compound & space group & functional & static permittivity \\
\hline
HoOBr & P4/nmm, #129 & r²SCAN+D4 & 12.2 \\